Computed values

When Cd_Ge in diamond-cubic Ge (experimental lattice parameters, q = -1, S = 1/2, approximately Cs symmetry) is calculated with DD-PBE0 on HSE06 geometries (remark: probably depends on the cell's size; sensitive to the k-mesh), the total cadmium spin population is 0.07 electrons and the total germanium spin population is 0.93 electrons.